1. Zr4SiGe (No. 97): DFT-LDA N(E) within ~0.4 eV of E_F 0.564 states/eV per atom, enthalpy of mixing ΔH_mix from the I4/mcm end members Zr2Si and Zr2Ge 3.007 meV per atom
2. Mo6WCo (No. 12): HSE03 (remark: not the ground state) N(E) within ~0.4 eV of E_F 0.505 states/eV per atom, near-E_F spin polarization 0.70 %, maximum spin magnetic moment on a single atom 2.101 μB
3. Sn4S7O (No. 1): HSE06 hybrid DFT calculated lowest direct bandgap 2.637 eV
4. GaAl2Pt9 (No. 164): HSE06 hybrid DFT ΔE_f -0.76 eV/atom
5. Zr3Si3N8 (No. 166): r2SCAN meta-GGA directionally averaged hole effective mass (harmonic mean) 0.618 mₑ, maximum zone-centre phonon frequency ω_max of the modelled cell 895.9 cm⁻¹, enthalpy of mixing ΔH_mix from the Fd-3m end members Si3N4 and Zr3N4 314.1 meV per atom
6. MoWSiGe3 (No. 8), +1% uniaxial strain along [100]: r2SCAN meta-GGA volume 14.7 Å³ per atom
7. MgZnTe2 (R3m): revM06 calculated lowest direct bandgap 3.839 eV
8. Zn2MgRb2Se4 (No. 12): SevenNet-l3i5 (machine-learned potential) G_VRH 12.82 GPa, Young's modulus E in the Hill approximation 32.99 GPa, Voigt-Reuss-Hill Poisson ratio ν_VRH 0.287, polycrystalline longitudinal sound velocity 3.157 km s⁻¹, shear sound speed (polycrystalline) 1.726 km s⁻¹, elastic Debye temperature θ_D 189.8 K
9. Ru2YGeAs (No. 107): HSE06 hybrid DFT calculated band gap 0.00 eV
10. Ga3AlZn4O10 (No. 42): DFT-LDA calculated band gap 0.83 eV
11. SnZrTe4 (No. 82): HISS+SOC calculated lowest direct bandgap 1.234 eV
12. CoAgInSe3 (Cm): r2SCAN meta-GGA (remark: not the ground state) maximum spin magnetic moment on a single atom 2.432 μB
13. B19 AuTi, -3% biaxial strain in the (100) plane, other dimensions held: HSE06 hybrid DFT lowest Γ-point phonon frequency excluding acoustic modes (imaginary reported as negative) 85.12 cm⁻¹
14. SnCdPb3S5 (No. 160): r2SCAN meta-GGA (remark: without LO-TO splitting) highest Γ-point phonon frequency 247 cm⁻¹
15. Y3LuB4 (Cm), -1.6% biaxial strain in the (001) plane: MS-B86bl calculated band gap 0.00 eV
16. TlRb2Cs2Br5 (No. 5): DFT-LDA (remark: doubtful: it includes the strain energy of another functional's geometry) ΔE_f -1.79 eV/atom